Calculated properties

ordered Cd0.625Hg0.375S (No. 156), (0001) in-plane biaxial strain of -1% | PET-MAD-S 1.6+D3(BJ) (machine-learned potential) (remark: without LO-TO splitting) | highest zone-center phonon: 307 cm⁻¹